First-principles data

Calculations on orthorhombic Cu2 Sc3 Zn9 (space group Immm, orthorhombic) with DFT-r2SCAN yield a ρ × λ (worst axis) of 14.8 ×10⁻¹⁶ Ω m².
With DFT-r2SCAN, we obtain for rhombohedral Au1 Ir2 Sn4 (space group R-3m, rhombohedral) a ρ × λ (worst axis) of 26.8 ×10⁻¹⁶ Ω m².
With DFT-r2SCAN, we obtain for Ce2RuRh3P4 (space group P-4m2) a ρ × λ (worst axis) of 29.3 ×10⁻¹⁶ Ω m².
With DFT-r2SCAN, we obtain for orthorhombic Au2 Ga6 Pd1 (space group Immm, orthorhombic) a ρ × λ (worst axis) of 10.8 ×10⁻¹⁶ Ω m².